H2O on wurtzite ZnO(0001) fluorinated with 5.6 nm⁻² bridging F, undissociated, 0.92 molecules/nm²; r2SCAN+rVV10 (remark: the slab has an unscreened polarization field; a bond of the surface opens); shortest adsorbate–surface O–Zn distance 2.03 Å; shortest O-H···F hydrogen bond length, from adsorbate H to acceptor F 1.71 Å; largest Δd(O-H) on adsorption 0.022 Å